Computed values

* FeNi3 (111)/Xe (111) junction: r2SCAN+rVV10 (remark: this method failed a lab check: work of separation) work of separation 0.238 J/m²
* I222 Ag2BaSnS4(001) on Fd-3m Y2Ti2O7(100): r2SCAN+rVV10 work of separation 0.938 J/m², shortest distance across 2.38 Å, interface dipole 0.331 eV
* monoclinic HfZrO4 (10-2) [ferroelectric hafnia (210)]/HfO2 (011) (Pbca) junction, lattice match 3: r2SCAN+rVV10 work of separation 3.69 J/m², shortest distance across 2.07 Å, interface dipole 0.00638 eV
* Sc4C3 (110) covered by Ti5Si3 (10-10): r2SCAN+rVV10 with HSE06 band edges (remark: this method failed a lab check: a barrier's change between two metals on one substrate) electron barrier 0.422 eV, hole barrier 0.547 eV
* tetragonal BaTiO3 (110) covered by trigonal Pr2O3 (0001), lattice match 3: r2SCAN+rVV10 with HSE06 band edges (remark: 4f levels left out) valence offset (film less substrate) -0.576 eV, conduction offset (film less substrate) 1.33 eV
* TaNb2VTe8 [C2/m, monoclinic]: r2SCAN+rVV10 density 7.29 g/cm³, energy above competing phases 36 meV/atom, cohesive energy 4.39 eV/atom, states at Fermi level 0.24 per eV per atom
* GaAs (110) covered by PdSi (101): r2SCAN+rVV10 with HSE06 band edges (remark: this method failed a lab check: a barrier's change between two metals on one substrate) electron barrier 0.909 eV, hole barrier 0.397 eV
* BaB2Se6 (001)/Si3Ge (112) [diamond structure (110)] junction: r2SCAN+rVV10 work of separation 0.884 J/m², shortest distance across 2.29 Å, interface dipole 0.156 eV
* HfSiS (001)/Si (100) junction: r2SCAN+rVV10 shortest distance across 2.30 Å, interface dipole -0.138 eV
* MoP (0001)/Ta (110) junction, lattice match 2: r2SCAN+rVV10 work of separation 5.44 J/m², shortest distance across 2.54 Å, contact potential -0.735 eV
* HfSr–ZrO2 interface: r2SCAN meta-GGA (remark: a learned potential made the glass; this method failed a lab check: effective work function on HfO₂) effective work function 3.56 eV
* TiSi (110)/GaAsO4 (01-12) junction: r2SCAN+rVV10 shortest distance across 1.75 Å
* CaTe (100) covered by Sb (0001): r2SCAN+rVV10 with HSE06 band edges (remark: this method failed a lab check: a barrier's change between two metals on one substrate) electron barrier 1.44 eV, hole barrier 0.584 eV
* Mo2C (010)/α-W (110) junction, lattice match 2: r2SCAN+rVV10 work of separation 5.48 J/m², shortest distance across 2.11 Å, contact potential -0.521 eV
* R-3c FeBO3(0001) on Pnma Sr2Si(010): r2SCAN+rVV10 work of separation 2.33 J/m², shortest distance across 1.73 Å, interface dipole 3.53 eV
* PbCl2-type calcium fluoride: r2SCAN+rVV10 shear modulus 39 GPa, Young's modulus 103 GPa [observed: CaF2 (Fm-3m): Young's modulus 110 GPa; CaF2 (fluorite, Fm-3m): shear modulus 41.8 GPa (isotropic polycrystal average)]